Calculated properties

Cs$_{2}$ReClF$_{5}$ [I4mm, No. 107] was studied in DFT (r2SCAN), where its Néel temperature equals 2.4 K, its T$_{MF}$ equals 3.2 K, its Θ$_{CW}$ equals -3.4 K, its bandwidth of spin-wave excitations equals 0.55 meV, its maximum magnon velocity equals 0.36 km s⁻¹ and its velocity of the slowest spin waves equals 0.29 km s⁻¹. LaPoF [P6$_{3}$/mmc, No. 194] was studied in DFT (r2SCAN), where its occupation n_2p per F atom equals 5.5 and its occupied F 2p band centre relative to the VBM equals -6.13 eV. CaRhBi$_{2}$ [Cmcm, No. 63] was studied in r2SCAN+rVV10, where its optical dielectric constant (real part, 633 nm) equals 3.3 and its imaginary part of the dielectric function at 633 nm equals 16. VNiPt$_{6}$ [P4/mmm, No. 123] was studied in DFT (r2SCAN), where its Ni NQCC (absolute value) equals 37.6 MHz and its highest Ni NQR frequency equals 18.8 MHz. KBa2USe5 [Immm] was studied in r2SCAN+rVV10, where its Ba NQCC (absolute value) equals 34.7 MHz and its highest Ba NQR frequency equals 17.6 MHz. aluminum antimonide (AlSb) [P4$_{2}$/mnm, No. 136] was studied in r2SCAN+rVV10, where its m$_{e}$* in the ab plane equals 0.21 mₑ and its c-axis electron effective mass equals 0.36 mₑ. In experiments on AlSb (F-43m), the electron mass is 0.3 m_e (optical). Within r2SCAN+rVV10, Cs$_{4}$Th$_{3}$PuS$_{8}$ [R-3m, No. 166] is found to have a net spin moment of 0.0 μB per atom. Within r2SCAN+U, Mg$_{14}$NiMnO$_{16}$ [Pmmm, No. 47] is found to have an average volume of magnesium atoms by Bader partitioning of 4.5 Å^3, an average volume of nickel atoms by Bader partitioning of 8.7 Å^3, an average volume of manganese atoms by Bader partitioning of 8.9 Å^3 and an average volume of oxygen atoms by Bader partitioning of 13.8 Å^3. Within DFT (r2SCAN), V$_{6}$IrGa [Amm2, No. 38] is found to have an optical reflectivity R at 450 nm of 55 %, an optical reflectivity R at 550 nm of 57 %, an optical reflectivity R at 633 nm of 63 % and an optical reflectivity R at 650 nm of 64 %. BaLaAuO$_{3}$ [Cmcm, No. 63] was studied in DFT (r2SCAN) (remark: elastically unstable), where its mass density equals 7.07 g/cc. Within r2SCAN+SOC, NbCoPd [Cmcm, No. 63] is found to have an orbital magnetic moment of niobium with spins along the b axis of -0.008 μB, an orbital magnetic moment of cobalt with spins along the b axis of 0.053 μB, an orbital magnetic moment of palladium with spins along the b axis of 0.002 μB, an orbital magnetic moment of niobium with spins along c of 0.001 μB, an orbital magnetic moment of cobalt with spins along c of 0.057 μB and an orbital magnetic moment of palladium with spins along c of 0.003 μB. Within DFT (r2SCAN), CaBi2PtO6 [R3] is found to have a nearest-neighbour Pt–O distance of 1.98 Å, a nearest-neighbour Ca–O distance of 2.22 Å and a nearest-neighbour Bi–O distance of 2.33 Å. Within DFT (r2SCAN), MnAu$_{6}$Zn$_{12}$ [R-3, No. 148] is found to have a Mn 3d partial density of states at the Fermi level per eV per Mn atom of 0.48, an Au 5d partial density of states at the Fermi level per eV per Au atom of 0.049 and a Zn 3d partial density of states at the Fermi level per eV per Zn atom of 0.005. ScRhAl [Imma] was studied in DFT (r2SCAN), where its ρλ along the worst axis equals 18.5 ×10⁻¹⁶ Ω m². Within r2SCAN+rVV10, C$_{22}$H$_{42}$ [P-1, No. 2] is found to have a VB1–VB2 splitting of 0.31 eV. Within r2SCAN+rVV10, Ba$_{2}$Pd$_{5}$Sb$_{4}$ [Fmmm, No. 69] is found to have an optical reflectivity R at 450 nm of 36 %, an optical reflectivity R at 550 nm of 45 %, an optical reflectivity R at 633 nm of 44 % and an optical reflectivity R at 650 nm of 44 %. Sr$_{3}$Si$_{5}$ [P-62m, No. 189] was studied in DFT (r2SCAN), where its optical reflectivity R at 450 nm equals 46 %, its optical reflectivity R at 550 nm equals 40 %, its optical reflectivity R at 633 nm equals 37 % and its optical reflectivity R at 650 nm equals 37 %. Hf$_{7}$SiO$_{16}$ [P1, No. 1] was studied in DFT (r2SCAN), where its effective mass of electrons at an angle of 4° to the crystallographic b axis equals 3.4 mₑ, its conduction-band effective mass normal to the (001) plane equals 6.3 mₑ and its effective electron mass in the a direction equals 8.7 mₑ. Within DFT (r2SCAN), Na2GeSiS4 [Pmn21] is found to have a r2SCAN E$_{g}$ w/o SOC of 2.50 eV. Within DFT (r2SCAN), ZrFe$_{2}$B$_{2}$ [I4/mmm, No. 139] is found to have an optical reflectivity R at 450 nm of 52 %, an optical reflectivity R at 550 nm of 53 %, an optical reflectivity R at 633 nm of 56 % and an optical reflectivity R at 650 nm of 57 %. C$_{18}$H$_{13}$AuFP [P-1, No. 2] was studied in r2SCAN+rVV10, where its occupation n_5d per Au atom equals 9.6, its occupied Au 5d band centre relative to the VBM equals -2.47 eV, its occupation n_2p per C atom equals 2.9, its occupied C 2p band centre relative to the VBM equals -4.74 eV, its occupation n_3p per P atom equals 2.7 and its occupied P 3p band centre relative to the VBM equals -4.43 eV. Within DFT (r2SCAN), Tm$_{6}$Mn$_{23}$ [Fm-3m, No. 225] is found to have a net magnetisation without the 4f contribution of 34.78 μB per formula unit, a magnetization μ₀M without 4f moments of 0.81 T and a degree of spin polarisation at the Fermi energy in per cent (4f moments omitted) of 74. ReP$_{2}$H$_{8}$Br$_{6}$ [Fm-3m, No. 225] was studied in r2SCAN+rVV10, where its energy offset ΔE to the next same-spin valence band equals 0.00 eV. Cs2ZnHfS4 [Fddd] was studied in r2SCAN+rVV10 shifted to the HSE06 gap, where its direct absorption onset at α = 1 μm⁻¹ equals 4.43 eV, its computed absorption edge offset above E$_{g}$ equals 0.19 eV, its direct absorption onset at α = 10 μm⁻¹ equals 4.68 eV, its α$_{dir}$(589 nm) equals 0.00 per μm and its ideal solar conversion efficiency of a 0.5 micron thick PV cell without phonon-assisted absorption equals 0.0 %. Within DFT (r2SCAN), FeIr$_{3}$Al$_{4}$ [I4/mmm, No. 139] is found to have a density of states at the Fermi level with spin-orbit coupling of 0.16 per eV per atom and a cohesive energy per atom with spin-orbit coupling (SOC) of 5.61 eV atom⁻¹. La$_{4}$IrSn$_{8}$ [Pmm2, No. 25] was studied in DFT (r2SCAN), where its average volume of lanthanum atoms by Bader partitioning equals 24.2 Å^3, its average volume of iridium atoms by Bader partitioning equals 26.0 Å^3 and its average volume of tin atoms by Bader partitioning equals 31.1 Å^3. Within DFT (r2SCAN), LaYRh$_{2}$ [Amm2, No. 38] is found to have a 11 component of the elastic stiffness tensor in Voigt notation of 116 GPa, a 12 component of the elastic stiffness tensor in Voigt notation of 83.6 GPa, a 13 component of the elastic stiffness tensor in Voigt notation of 87.8 GPa, a 22 component of the elastic stiffness tensor in Voigt notation of 119 GPa, a 23 component of the elastic stiffness tensor in Voigt notation of 63.4 GPa and a 33 component of the elastic stiffness tensor in Voigt notation of 118 GPa. Within r2SCAN+rVV10, YInS$_{3}$ [Ama2, No. 40] is found to have an average QTAIM charge of Y of 2.06 e, an average QTAIM charge of In of 1.34 e and an average QTAIM charge of S of -1.13 e. Within r2SCAN+rVV10, C$_{6}$H$_{4}$CdN$_{6}$O$_{8}$Pb$_{2}$ [C2/c, No. 15] is found to have an average QTAIM charge of Pb of 1.47 e, an average QTAIM charge of Cd of 1.34 e, an average QTAIM charge of C of 1.93 e, an average QTAIM charge of O of -1.27 e, an average QTAIM charge of N of -1.33 e and an average QTAIM charge of H of 0.58 e. Within DFT (r2SCAN), LiHgPO₄ [P4̄2₁m] is found to have a principal component of the electric field gradient at the lithium site of 0.049 ×10²¹ V/m², a η$_{Q}$(Li) of 0.00, a Li NQCC (absolute value) of 0.048 MHz, a highest Li NQR frequency of 0.024 MHz, a principal component of the electric field gradient at the phosphorus site of 1.69 ×10²¹ V/m² and a η$_{Q}$(P) of 0.92. Within DFT (r2SCAN), LiSrInO$_{3}$ [P2$_{1}$/m, No. 11] is found to have an electron DOS effective mass of 0.37 mₑ, a N$_{c}$ at 300 K of 5.7e+18 cm^-3, an E$_{CB2}$ − E$_{CB1}$ of 1.92 eV, a m$_{h}$* of 6.7 mₑ, a density of states effective mass of holes of 15 mₑ and an effective valence band density of states (300 K) of 1.5e+21 cm^-3. MgCu$_{3}$Al$_{2}$ [P4/mmm, No. 123] was studied in DFT (r2SCAN), where its σ$_{abs}$/V for a small spherical nanoparticle in water at λ = 400–700 nm equals 9.4 μm²/μm³ and its σ$_{abs}$/V for a small spherical nanoparticle in water at λ = 700–1350 nm equals 3.6 μm²/μm³.